Calculated properties

Compound  Case  Theory  Maximum F-Mo-S angle [deg]
gaseous MoF5(SH)⁻  doublet, anion of: pentafluoro(sulfanyl)molybdenum  ωB97X-D3(BJ)  179